Calculated properties

DFT-r2SCAN run on laitakarite (Bi4Se3) [R-3m] finished: Seebeck coefficient without doping at 300 K on which both models of scattering agree = 0 μV/K
DFT-r2SCAN run on Sb4Te2Se [R-3m], temperature: 300 finished: Seebeck coefficient without doping at 300 K on which both models of scattering agree = 108 μV/K
DFT-r2SCAN run on ordered K0.5Li0.5ZnBi [P-3m1, trigonal], temperature: 300 finished: Seebeck coefficient without doping at 300 K on which both models of scattering agree = 0 μV/K
DFT-r2SCAN run on Hg3TeS2 [Imm2, orthorhombic], temperature: 300 finished: Seebeck coefficient without doping at 300 K on which both models of scattering agree = -21 μV/K
DFT-PBE run on CaMgPb [P4/nmm, tetragonal], temperature: 300 finished: Seebeck coefficient without doping at 300 K on which both models of scattering agree = 0 μV/K
DFT-PBEsol run on La4AsP3 [Pm-3m], temperature: 300 finished: Seebeck coefficient without doping at 300 K on which both models of scattering agree = -28 μV/K
DFT-PBEsol run on Li2TbTl [Fm-3m, cubic], temperature: 300 finished: Seebeck coefficient without doping at 300 K on which both models of scattering agree = 0 μV/K